Simulation summary

DFT (r2SCAN) predicts that a Pt(As)⁰ center (site 3 of 3) in Pt3MnLa2As4 in P-4m2, tetragonal (30 atoms/cell) (remark: not the ground state) has a density of states N(E) averaged over approximately EF ± 0.4 eV of 0.376 states/eV per atom, a spin polarization around the Fermi energy of -6.77 %, a total magnetization of the cell of 12.51 μB and a largest local spin magnetic moment μ_spin of 4.055 μB.
hybrid DFT (HSE06) gives an InMo4GeC2(11-20) slab in P-6m2, hexagonal (d_slab = 4.7 Å) an electron work function of 4.07 eV.